First-principles data

compound; symmetry; system; theory; remark; result
inward migration of Cl at the Al3Ta(110) surface with Al termination; -; 1.4 Cl atoms/nm², from its most stable site on the surface to that 2.15 to 5 Å deep; rev-vdW-DF2; "not checked against measurements; rough, as the saddle is mainly a motion of other atoms; the saddle leads to a state with a displaced host atom"; rate prefactor (300 °C) 9.5e+11 s⁻¹
beta-Ga2O3; C2/m; interstitial C, charge +3, spin 1/2, about Cs symmetry, nucleus: O with 1 C at 1.37 Å and 2 Ga at 1.97 to 2.15 Å, 1.37 Å from the atom with the most spin, mean of 2 alike; DFT-HSE06; this charge is never the stable one; "isotropic ¹⁷O hyperfine coupling a -29.8 MHz; axial ¹⁷O hyperfine coupling b (A∥ = a + 2b) -18.1 MHz; net spin on the atom (in its Voronoi cell) 0.096 electrons; net s spin on the atom (in its PAW sphere) 0.004 electrons; net p spin on the atom (in its PAW sphere) 0.069 electrons"
amorphous ternary oxide containing indium and gallium in a mole ratio of 1 to 1; -; O atom (bonded to 3 In and 1 Ga at 1.91 to 2.27 Å), pristine structure from quench run 2; LAK on r²SCAN geometries; "such values missed their lab check; a learned potential made the glass"; quadrupole coupling C_Q of ¹⁷O -0.97 MHz
the reaction W(N(CH3)2)2* → W(N(CH3)2)* + N(CH3)2* on Si-terminated tetragonal WSi2(112); -; -; RPBE//rev-vdW-DF2; this method puts whole depositions too far uphill; reaction energy (each species adsorbed separately) -0.58 eV
the gas-phase dissociative ionization e⁻ + Ta(NH2) → Ta + NH2⁺ + 2 e⁻; -; -; B2GP-PLYP-D3(BJ)//ωB97X-D3(BJ); "not checked against measurements; spin-contaminated; an atom's spin-orbit lowering may be too small"; thermochemical threshold energy at 0 K 14.98 eV
gas-phase ion-pair formation e⁻ + CpH → Cp⁺ + H⁻ + e⁻; -; parent molecule: cyclopentadiene; B2GP-PLYP-D3(BJ)//ωB97X-D3(BJ); not checked against measurements; thermochemical threshold energy at 0 K 11.08 eV
H-terminated 4H-SiC(0001) (one H per surface Si atom); -; etch step (*C)3SiH + H2O(g) + H2O(g) → (*C)3Si(OH) + H2(g) + H2O(g) (H2O replacing H, with a second H2O as the proton's relay), 0.98 nm² surface cell; transition-state theory on r²SCAN+rVV10; "this method missed its lab check on barriers; on the hexagonally stacked one of this polytype's two terraces"; "log10 of the rate constant of crossing the barrier in s⁻¹ (from the adsorbed state, 25 °C) -10.3; log10 of the rate constant of crossing the barrier in s⁻¹ (from the adsorbed state, 250 °C) -2.4; log10 of the rate constant of crossing the barrier in s⁻¹ (from the adsorbed state, 600 °C) 1.7"
the second transition state in the aqueous cleavage of the Si-Si bond of SiH2(OH)-SiH2SiH3 (a cluster model of silicon) by HF2⁻; -; "3 further explicit waters, etchant at 1 mol/L, associative path; at this point: Si-Si breaks"; B3LYP-D4/C-PCM; -; "Si-Si distance (bond to the leaving group) 3.007 Å; magnitude of the imaginary frequency 140 cm-1"
wurtzite AlN; -; As-for-Al substitution, charge 0, atom: As with 3 N at 1.93 to 1.94 Å, part of the defect; HSE06 ΔSCF on r²SCAN geometries; such values missed their lab check; core-level As 3d binding-energy shift (relative to As on Al's site at charge +2) -2.55 eV
a single Co adatom on monolayer MoTe2; -; -; transition-state theory on PBEsol with r²SCAN+rVV10's prefactor; "the same calculation in r2SCAN+rVV10 missed its lab check on barriers; the adatom is metastable, as it's lower once it enters or rearranges the surface; assumes that the spin changes freely along the path"; "rate per path of hopping in the easiest direction (25 °C) 1.4e-10 s⁻¹; rate per path of hopping in the easiest direction (100 °C) 5.9e-06 s⁻¹; rate per path of hopping in the easiest direction (250 °C) 1.1 s⁻¹; rate per path of hopping in the easiest direction (400 °C) 970 s⁻¹"
near-interface oxygen vacancy in a-HfO2/a-InGaZn4O7; -; 5.4 Å into the amorphous HfO2 from interface 1, total charge +1, reaction: H in the O vacancy → the vacancy + H on a nearby anion; DFT-HSE06; "one path at one site in one model; not checked against measurements"; "forward barrier 2.15 eV; reverse barrier 0.43 eV; reaction energy (final less initial state) 1.72 eV"
gas-phase dissociative ionization e⁻ + GaF3(thf) → GaF2(thf)⁺ + F + 2 e⁻; -; thf: tetrahydrofuran; PBE0-D3(BJ)//ωB97X-D3(BJ); not checked against measurements; thermochemical threshold energy at 0 K 12.21 eV
LaMg2Ni; Cmcm; r2SCAN structure, axes a < c < b; LAK; -; ballistic conductance per area (across the (111) plane) 0.436 ×10¹⁵ S/m²
amorphous In-Ga-Zn oxide (In:Ga:Zn = 4:1:1); -; "O atom (bonded to 3 In and 1 Ga; to 4 In without the defect; 3.78 Å from the defect) at an O vacancy (charge +2; the missing O was bonded to 3 In and 1 Ga; nearest metals In at 2.2 Å, In at 2.3 Å, In at 2.4 Å, Ga at 2.4 Å and In at 3.1 Å)"; LAK on r²SCAN geometries; "such values missed their lab check; a learned potential made the glass"; quadrupole coupling C_Q of ¹⁷O -2.02 MHz
amorphous In-Ga-Zn oxide (In:Ga:Zn = 1:3:2); -; "O atom (bonded to 1 In and 2 Ga; 2.65 Å from the defect) at an O vacancy holding two H (charge 0; as two H on metals; the missing O was bonded to 2 Ga and 1 Zn; nearest metals Ga at 1.7 Å, Zn at 2.0 Å, Ga at 2.0 Å, Ga at 3.1 Å and In at 3.4 Å)"; HSE06 on r²SCAN geometries; "such values missed their lab check; a learned potential made the glass"; quadrupole coupling C_Q of ¹⁷O 5.58 MHz
CH3N(C)CH2CNCH3 adsorbate on Co(0001); -; -; rev-vdW-DF2; -; "net Bader charge on the adsorbate -0.85 e; work function change on adsorption (one adsorbate per 0.85 nm²) -1.75 eV; highest harmonic wavenumber of the adsorbate 3033 cm-1"
gas-phase dissociation Zr(SMe)4⁻ → Zr(SMe)3 + SMe⁻; -; -; ωB97M-V//ωB97X-D3(BJ); not checked against measurements; dissociation energy at 0 K 3.20 eV
elementary step CH2CHCHCH2* + * → CH2CHCHCH* + H* on Ru(0001); -; -; rev-vdW-DF2; this method missed its lab check; "activation barrier from the adsorbed reactant 0.34 eV; energy of the transition state relative to the gas-phase reactant -2.16 eV"
hcp Mg; P63/mmc; -; r²SCAN + spin-orbit coupling; not checked against measurements; "product ρλ of resistivity and mean free path (constant mean free path, along a) 10.9 ×10⁻¹⁶ Ω m²; product ρλ of resistivity and mean free path (constant mean free path, along c) 9.71 ×10⁻¹⁶ Ω m²; product ρλ of resistivity and mean free path (constant mean free path, averaged over directions) 10.5 ×10⁻¹⁶ Ω m²"
a single Cu adatom at a B step (with a triangular microfacet), with Al in every second site of its edge, of Cu(111); -; -; RPBE; "the same calculation in r2SCAN+rVV10 missed its lab check on metal adatoms; the added element's arrangement is assumed"; adsorption energy at the step's foot, from the free atom (negative if bound) -2.875 eV
OSG (SiCOH) with two methyl groups per three Si atoms (modeled as Si27C18O45H54); -; reaction Si-CH3 + HCl → Si-Cl + CH4 of one molecule with one Si-CH3 bond, at a typical Si–C linkage of 1.84 Å, target Si bonded to 3 O and 1 C, leaving C to 3 H and 1 Si, with Si–C–X angles of 107°, 112° and 113°; r²SCAN+rVV10; "barely checked against measurements; the glass is a bond-switching model; probably about 0.2 eV too low, to judge by coupled cluster on molecules"; "transition-state energy (relative to the free gas and the empty glass) 1.60 eV; activation barrier (from the molecule's lowest state beside the bond) 1.61 eV"
amorphous In-Ga-Zn-O (In:Ga:Zn = 5:1:6); -; "O atom (of those within 4 Å) whose 1s level changes most at an O vacancy holding one H (charge -1; with two electrons trapped on metals)"; LAK ΔSCF on r²SCAN geometries; "not checked against measurements; a learned potential made the glass; without the cell's charged background, about 0.2 eV higher per unit of positive charge; most sites may ionize in a larger cell; some sites aren't minima in HSE06; some sites include a lasting rearrangement of the glass; most sites are probably less stable than at charge +1"; "core-level O 1s binding-energy shift (relative to its element's mean in the defect-free film, mean over 12 sites) -0.30 eV; core-level O 1s binding-energy shift (relative to its element's mean in the defect-free film, lowest of 12 sites) -1.40 eV; core-level O 1s binding-energy shift (relative to its element's mean in the defect-free film, highest of 12 sites) 0.54 eV"
aqueous-phase [Bi(HO2)(OH)(H2O)3]+; -; "roughly square pyramidal, singlet, ligand bound by 1 O, protonated at O; ligand, in any protonation state: peroxide"; B3LYP-D4/C-PCM with no outer waters; -; highest harmonic wavenumber 3828 cm-1
the third transition state in the aqueous cleavage of the Si-H bond of SiH-H on an edge of a ten-atom cage cut from silicon and capped with H, as on a (100) face (a cluster model of silicon) by OH⁻; -; "3 further explicit waters, etchant at 1 mol/L, associative path; at this point: H transfer"; B3LYP-D4/C-PCM; -; "Si-H distance (bond to the leaving group) 3.339 Å; magnitude of the imaginary frequency 866 cm-1"